First-principles data

At the r2SCAN level, SrPdGe2 (Cmcm) shows a shortest Pd–Ge bond length of 2.51 Å and a shortest Sr–Ge bond length of 3.33 Å.